{"compound": "ScInAl2O6 (scandium indium aluminum oxide)", "space_group": "#146", "system": "biaxially strained by +1% in the (10-10) plane", "method": "PBEsol", "electron effective mass m* [mₑ]": 0.40}